Computed values

CuAg7 (I4/mmm) / EAM (force field) (remark: without LO-TO splitting) / maximum zone-center phonon frequency (no LO-TO splitting) 181 cm⁻¹
Co2Cr2NbTa (Imm2) / PET-OMat-S (machine-learned potential) / E_f -0.1 eV atom⁻¹
Ru2PtAl3 (Cmmm) / PBEsol+DMFT / long-time d-shell moment in the paramagnet (maximum over sites) 0.062 μB / largest unscreened (instantaneous) d-shell local moment 1.355 μB / quasiparticle mass renormalization 1.086
Mg2Hf2C (R-3m) / HSE06 (remark: without LO-TO splitting) / maximum zone-center phonon frequency (no LO-TO splitting) 616 cm⁻¹
Al3Ir2PtCo2 (Pmm2) / LDA / total magnetic moment per atom 0.1 μ_B/atom
TiNbGa2As2 (P4mm) / PET-OMAD-S (machine-learned potential) / elastic stiffness constant C44 48.96 GPa / ν (Hill average) 0.286 / polycrystalline longitudinal sound velocity 5.260 km s⁻¹ / transverse elastic wave velocity in the polycrystal 2.877 km s⁻¹ / Θ_D (elastic) 375.3 K
CoIrV2 (R-3m) / HSE06 (remark: not the ground state) / DOS within ~0.4 eV of E_F 0.528 states/eV per atom / spin polarization near E_F 52.30 % / maximum spin magnetic moment on a single atom 2.025 μB
Sn4AgAu15 (P4/mmm) / PET-OMat-S (machine-learned potential) / volume 19 Å³ per atom